{"formula": "InSb2Al2P5", "sg": "C2221", "xc": "DFT (r2SCAN)", "density of states within about 0.4 eV of the Fermi level [states/eV per atom]": 0.359}